Computed values

When BiAlO4 (space group I41md) is calculated with G0W0 from r²SCAN (with r²SCAN's spin-orbit coupling added), the calculated least direct gap by G0W0 with spin-orbit coupling is 1.73 eV and the calculated excess of the least direct gap over the band gap by G0W0 with spin-orbit coupling is 0.00 eV.
When monoclinic K3Mg3Mn2P9Zn7 (space group Cm, no. 8) is calculated with DFT-HSE06, the calculated least direct gap is 1.55 eV.
When triclinic Fe6Li10O32P8V (space group P1, no. 1) is calculated with r²SCAN+U, the volume is 10 Å³ per atom.
We ran DFT-HSE06 on Ca2Ru2O7 (space group Fd-3m) and found that its calculated least direct gap is 0.85 eV.
When triclinic BiNbSbSe6 (space group P1, no. 1) is calculated with r²SCAN+rVV10, the density is 6.20 g/cm³, the energy above competing phases is 75 meV/atom, the cohesive energy is 3.63 eV/atom and the states at Fermi level is 0.10 per eV per atom.
When orthorhombic CdFe4O12V2 (space group Cmce, no. 64) is calculated with r²SCAN+U, the density is 4.51 g/cm³ and the energy above competing phases is 66 meV/atom.
We ran DFT-r2SCAN on cubic FeGa6La2 (space group Fm-3m, no. 225) and found that its shear modulus is 42 GPa and its Young's modulus is 105 GPa.
When orthorhombic Cu2O6W (space group Pbcn, no. 60) is calculated with DFT-r2SCAN, the volume is 10 Å³ per atom.
When ScF3 (space group P6322) is calculated with DFT-HSE06, the calculated least direct gap is 9.14 eV.
When orthorhombic CdFr4SrTe4 (space group I222, no. 23) is calculated with DFT-HSE06, the calculated least direct gap is 2.66 eV.
When orthorhombic AsGa2Ni3 (space group Pmn21, no. 31) is calculated with DFT-r2SCAN, the shear modulus is 58 GPa and the Young's modulus is 153 GPa.
We ran r²SCAN+rVV10 on hexagonal BC8Rb (space group P-62m, no. 189) and found that its shear modulus is 65 GPa and its Young's modulus is 160 GPa.
We ran PBEsol+DMFT at 600 K with a fixed double counting, paramagnetic on orthorhombic AuC5Co2Ti5 (space group Pmma, no. 51) (double counting: fixed, bands: pbesol, kelvin: 600) and found that its paramagnet's gap by DMFT is 0.0 eV, its mass enhancement by DMFT is 2.04, its electronic heat capacity coefficient γ by DMFT, per formula unit is 50.9 mJ/(mol K²), its paramagnet's largest lasting local moment along one axis by DMFT is 0.76 μB and its largest instantaneous local moment along one axis by DMFT is 1.58 μB.
We ran DFT-HSE06 on monoclinic GaInO6V2 (space group C2/m, no. 12) and found that its formation energy is -2.3 eV per atom.
When SrPdBi2 (space group P4/nmm) (no spin) is calculated with DFT-r2SCAN, the formation energy is -0.6 eV per atom.
We ran DFT-r2SCAN on rhombohedral C2Nb7 (space group R-3m, no. 166) and found that its magnetic moment is 0.0 μB per atom.
When Sr2InAlO5 (space group Pbcn) is calculated with DFT-r2SCAN, the magnetic moment is 0.0 μB per atom.
We ran DFT-r2SCAN on monoclinic CrRu3Si4 (space group P21, no. 4) and found that its formation energy is -0.5 eV per atom.
When orthorhombic HBO2 (metaboric acid) (space group P212121, no. 19) is calculated with r²SCAN+rVV10, the shear modulus is 88 GPa and the Young's modulus is 192 GPa.
When tetragonal CuO5Ru (space group I4/mmm, no. 139) is calculated with r²SCAN+rVV10, the volume is 14 Å³ per atom.
When orthorhombic BLi5O4 (space group Pbca, no. 61) is calculated with DFT-r2SCAN, the bulk modulus is 98 GPa.
When a (100)-oriented tetragonal O7PdSe2 surface (space group I4/m, no. 87) is calculated with r²SCAN+rVV10, the work function is 8.5 eV.
We ran r²SCAN+rVV10 on Sc3InSe4 (space group P4/mmm) (remark: the magnetic order is undecided) and found that its largest atomic moment is 0.32 μB, its magnetisation is 0.00 T, its size of the spin polarisation at Fermi level is 0.00 % and its lead of parallel spins over the best other order is -2 meV per magnetic atom.
When cubic Hf3Ir9Os3Re (space group Fm-3m, no. 225) is calculated with DFT-r2SCAN, the density is 20.79 g/cm³, the energy above competing phases is 105 meV/atom, the cohesive energy is 7.75 eV/atom and the states at Fermi level is 0.44 per eV per atom.